DFT results

Q: What does DFT-r2SCAN give for a (10-1)-oriented triclinic Gd2W4O15 surface (P-1) (on: anion)?
A: The H adsorption energy at an anion site is 0.16 eV.

Q: What does DFT-r2SCAN give for a (110)-oriented cubic V2RuOs surface (Fm-3m)?
A: The γ_surf is 2.75 J/m^2.

Q: What does DFT-HSE06 give for cubic Cd3BeTe4 (P-43m)?
A: The calculated energy band gap is 2.10 eV.

Q: What does DFT-r2SCAN give for a (100)-oriented cubic BaMg3Cd12Te16 surface (I-43m)?
A: The γ_surf is 0.47 J/m^2.